Q: What does r2SCAN+rVV10 give for initially bare Cu(100), after adsorbing 15.8 Cl per nm² (1.01 nm² cell) (remark: a rebuilt layer, which a real surface needn't reach; from a provisional projection)?
A: The pre-modification mean ICOHP of intact back bonds to Cu for lifted surface Cu coordinated by 3 added Cl is -1.09 eV and the average back-bond ICOHP after modification (intact bonds to Cu only, lifted surface Cu coordinated to 3 added Cl) is -0.59 eV.